First-principles data

| Crystal | Case | Theory | Remark | Result |
|---|---|---|---|---|
| solid Mo(C2HF2N)(CO)5 (C2HF2N has SMILES [C-]#[N+]C(F)F) | molecular solid in P-1, primitive cell of 2 formula units, assumed to pack like the corresponding chromium compound | r2SCAN+rVV10//rev-vdW-DF2 | the same calculation in rev-vdW-DF2 missed its lab check on differences between like compounds; melting and decomposition are ignored; a very soft mode may overstate the entropy and pressure | log10 of the vapor pressure in Pa (-75 °C) -7.6; log10 of the vapor pressure in Pa (-25 °C) -2.1; log10 of the vapor pressure in Pa (25 °C) 1.5; sublimation temperature at a vapor pressure of 1 Torr 310 K |
| solid Ni(C4H10O2PS2)2 (C4H10O2PS2 has SMILES CCOP(=S)([S-])OCC) | molecular solid crystallizing in P21/c, primitive cell containing 2 formula units | r2SCAN+rVV10//rev-vdW-DF2 | the same calculation in rev-vdW-DF2 missed its lab check on differences between like compounds; melting and decomposition are ignored; a very soft mode may overstate the entropy and pressure | log10 of the vapor pressure in Pa (25 °C) -7.4; log10 of the vapor pressure in Pa (125 °C) -0.5; log10 of the vapor pressure in Pa (175 °C) 1.8; log10 of the vapor pressure in Pa (225 °C) 3.6; sublimation temperature at a vapor pressure of 1 Torr 456 K |
| solid Al2(C12H18N2O2)(Me)4 (C12H18N2O2 has SMILES CC([O-])=CC(C)=NCCN=C(C)C=C(C)[O-]) | molecular crystal, SG P-1, 1 f.u./primitive cell | PBE0-D4//rev-vdW-DF2 | the same calculation in rev-vdW-DF2 missed its lab check on differences between like compounds; melting and decomposition are ignored; this method overstates metal-organics' vapor pressures, on average over tenfold; a very soft mode may overstate the entropy and pressure | log10 of the vapor pressure in Pa (25 °C) -3.6; log10 of the vapor pressure in Pa (125 °C) 2.4; log10 of the vapor pressure in Pa (175 °C) 4.3; log10 of the vapor pressure in Pa (225 °C) 5.9; sublimation temperature at a vapor pressure of 1 Torr 393 K |
| solid Ga2(OSiMe3)2Cl4 | molecular solid in P21/c, primitive cell of 2 formula units, assumed to pack like the corresponding aluminum compound | rev-vdW-DF2 | this method missed its lab check on differences between like compounds; melting and decomposition are ignored; this method overstates metal-organics' vapor pressures, on average over tenfold; this functional's sublimation energies depend on the pseudopotentials | log10 of the vapor pressure in Pa (25 °C) -0.8; log10 of the vapor pressure in Pa (75 °C) 1.8; log10 of the vapor pressure in Pa (125 °C) 3.8; sublimation temperature at a vapor pressure of 1 Torr 355 K |
| solid Zn2(C8H18NO)2(Et)2 (C8H18NO has SMILES CC(CC(C)(C)[O-])N(C)C) | molecular crystal, SG P-1, 1 f.u./primitive cell | r2SCAN+rVV10//rev-vdW-DF2 | the same calculation in rev-vdW-DF2 missed its lab check on differences between like compounds; melting and decomposition are ignored | log10 of the vapor pressure in Pa (25 °C) -7.0; log10 of the vapor pressure in Pa (125 °C) -0.7; log10 of the vapor pressure in Pa (175 °C) 1.4; log10 of the vapor pressure in Pa (225 °C) 3.0; sublimation temperature at a vapor pressure of 1 Torr 469 K |
| solid In2(C7H17N2O)2(Me)4 (C7H17N2O has SMILES CN(C)CC([O-])CN(C)C) | molecular crystal, space group P-1, 1 formula unit per primitive cell, an ordered model of a disordered crystal | rev-vdW-DF2 | this method missed its lab check on differences between like compounds; melting and decomposition are ignored; this method overstates metal-organics' vapor pressures, on average over tenfold; a very soft mode may overstate the entropy and pressure; this functional's sublimation energies depend on the pseudopotentials | log10 of the vapor pressure in Pa (25 °C) -6.9; log10 of the vapor pressure in Pa (150 °C) 0.3; log10 of the vapor pressure in Pa (200 °C) 2.1; log10 of the vapor pressure in Pa (250 °C) 3.5; sublimation temperature at a vapor pressure of 1 Torr 475 K |
| solid Ga2(mmp)2Cl4 | molecular solid crystallizing in P21/c, primitive cell containing 2 formula units | r2SCAN+rVV10//rev-vdW-DF2 | the same calculation in rev-vdW-DF2 missed its lab check on differences between like compounds; melting and decomposition are ignored | log10 of the vapor pressure in Pa (25 °C) -7.8; log10 of the vapor pressure in Pa (150 °C) -0.3; log10 of the vapor pressure in Pa (200 °C) 1.6; log10 of the vapor pressure in Pa (250 °C) 3.1; sublimation temperature at a vapor pressure of 1 Torr 489 K |
| solid Nb(NtBu)(NMe2)3 | molecular crystal, space group R-3, 2 formula units per primitive cell, an ordered model of a disordered crystal | r2SCAN-D4//rev-vdW-DF2 | the same calculation in rev-vdW-DF2 missed its lab check on differences between like compounds; melting and decomposition are ignored; this method overstates metal-organics' vapor pressures, on average over tenfold | log10 of the vapor pressure in Pa (25 °C) 1.0; log10 of the vapor pressure in Pa (75 °C) 3.2; log10 of the vapor pressure in Pa (125 °C) 4.8; sublimation temperature at a vapor pressure of 1 Torr 321 K |